Calculations on VMgN2 (space group R-3m) with GGA-PBEsol yield an elastic constant C12 of 86.11 GPa, an elastic constant C13 of 119.1 GPa, an elastic constant C33 of 466.0 GPa, an elastic constant C44 of 150.8 GPa, a largest spin moment on one atom of 0.128 μB and a Poisson's ratio (Hill average) of 0.203.

Calculations on InCuCoSc (space group F-43m) with GGA-PBEsol yield an elastic constant C12 of 103.0 GPa, an elastic constant C44 of 74.45 GPa, a Poisson's ratio (Hill average) of 0.315, a longitudinal speed of sound in a polycrystal of 4.990 km/s, a transverse speed of sound in a polycrystal of 2.594 km/s and an elastic Debye temperature of 349.6 K.

With GGA-PBEsol, we obtain for AlCuCoRu (space group F-43m) an elastic constant C12 of 183.1 GPa, an elastic constant C44 of 144.2 GPa, a largest spin moment on one atom of 1.019 μB and a Poisson's ratio (Hill average) of 0.332.

Calculations on TiCo3Al2 (space group P4/mmm) with GGA-PBEsol yield an elastic constant C12 of 172.7 GPa, an elastic constant C13 of 137.3 GPa, an elastic constant C33 of 286.7 GPa, an elastic constant C44 of 113.9 GPa, a Poisson's ratio (Hill average) of 0.299 and a longitudinal speed of sound in a polycrystal of 6.840 km/s.